Computed values

[r2SCAN] Sr2Ni4SiGe [P21/m]: mean interatomic distance between silicon and its 6 nearest neighbouring atoms = 2.328 angstrom
[HSE06] HfTiSiGeO8 [Imm2]: mean interatomic distance between silicon and its 6 nearest neighbouring atoms = 1.831 angstrom